compound; symmetry; case; method; remark; result
W₂Cr; I4/mmm; (101)-oriented surface, 11.6 Å film; DFT-LDA; -; calculated energy gap 0.00 eV
bcc Fe; Im3̄m; substitutional Al dopant, 1 in 32; GGA-PBEsol; -; substitution energy -0.77 eV
PtPdZn4; C2/m; -; r²SCAN; -; electronic density of states near the Fermi level (within about 0.2 eV) 0.268 states/eV per atom
KCdCl₃; Imma; O-on-Cl substitution (4-fold site), 1 in 18; MS0; -; "total spin magnetic moment of the cell 1.001 Bohr magnetons; highest spin moment of any atom 0.749 Bohr magnetons"
Sc₃AuO; I4/mcm; neutral Au-site vacancy, 30-atom cell, from the pure elements; HSE; doubtful: it includes the strain energy of another functional's geometry; formation energy E_f 4.42 eV
Rh₃Pt; I4/mmm; (100)-oriented surface, 3.8 Å film; BEEF-vdW; doubtful: it includes the strain energy of another functional's geometry; surface energy per unit area 2.23 J/m²
α-MoB2; P6/mmm; Lu substituting for Mo, 25% Lu; DFT-LDA; -; electronic density of states near the Fermi level (within about 0.4 eV) 0.384 states/eV per atom
CaAg2Cu9; C2/m; neutral Ag-on-Cu antisite (site 1 of 3), 36-atom cell; BEEF-vdW; -; electronic density of states near the Fermi level (within about 0.4 eV) 0.320 states/eV per atom
WOF3; -; Ta substituting for W in a sheet, 1 in 4; r²SCAN; -; work function Φ 5.63 eV
Pb₆S₂SeTe₃; C2; neutral Te self-interstitial, 36-atom cell, from the pure elements; HSE; -; formation energy E_f 1.98 eV
Mg₃Y₄Bi; R3̄m; (112̄0)-oriented surface, 5.3 Å film; r²SCAN; -; "average nearest-neighbor distance ⟨dNN⟩ 3.157 angstrom; film thickness t from the outermost nuclear positions 3.590 angstrom; minimum nearest-neighbour distance 3.126 angstrom"
Sc₃CoIn₂; P4/mmm; -; MACE-MPA-0 (machine-learned potential); -; bulk modulus B0 75 GPa